compound, space group, case, theory, remark, result
Pt5SnSb, P4/mmm, at 3 GPa, PBEsol, -, theoretical band gap 0.00 eV
PbMnWO6, P312, -, r2SCAN, -, theoretical density 7.467 g/cc; average nearest-neighbour interatomic distance 1.973 Å; cell parameter a 5.103 Å; unit cell dimension c 5.344 Å; mean distance d_avg of the 6 nearest atoms from the Pb site 2.534 Å
KIrTe2, P-3m1, -, r2SCAN, -, orientationally averaged effective hole mass (harmonic average) 1.269 mₑ; G_VRH 30.30 GPa; VRH Young's modulus 75.86 GPa; elastic stiffness constant C11 117.4 GPa; elastic stiffness constant C12 37.81 GPa
ZrVI6, P-31m, -, r²SCAN+rVV10, -, maximum local spin moment 2.518 μ_B
4H-tin(IV) sulfide, P63mc, at 2 GPa, TASK, -, optical transition energy (median) 6.769 eV
Na2CdMnCl6, R3, -, PET-OMat-S (machine-learned potential), -, G_VRH 11.72 GPa; VRH Young's modulus 31.33 GPa; elastic stiffness constant C11 48.06 GPa; elastic stiffness constant C12 25.47 GPa; elastic stiffness constant C13 24.06 GPa; elastic stiffness constant C33 45.31 GPa
Ag2ScTlS4, I-4, -, PET-OMat-S (machine-learned potential), -, bulk modulus 51 GPa
Na2MnSiSe4, P-4, -, PBEsol, doubtful, orientationally averaged effective hole mass (harmonic average) 4.598 mₑ